DFT results

compound	symmetry	system	functional	remark	defect formation energy [eV]
Sc4BiAsSe2	P2/m	neutral Sc vacancy (next to 1 As, 2 Bi and 3 Se), 32-atom cell, from the pure elements	HSE06	doubtful: it includes the strain energy of another functional's geometry	1.2